First-principles data

* lithium hexafluorotitanate (space group P-31m): SevenNet-0+D3(BJ) (machine-learned potential) ΔH_f -3.24 eV/atom